1. InGaZnO4 in the amorphous phase, O atom (bonded to 1 In, 1 Ga and 2 Zn; 3.45 Å from the defect) at an O vacancy (charge 0; the missing O was bonded to 1 In, 1 Ga and 2 Zn; nearest metals Zn at 1.5 Å, Ga at 2.0 Å, Zn at 2.3 Å, In at 2.9 Å and Ga at 3.3 Å): DFT (r2SCAN) (remark: not checked against measurements; a learned potential made the glass; with the core hole its sign may differ) initial-state O 1s binding-energy shift (relative to its element's mean in the defect-free film) 0.04 eV, initial-state O 1s binding-energy shift (relative to the same atom without the defect) 0.02 eV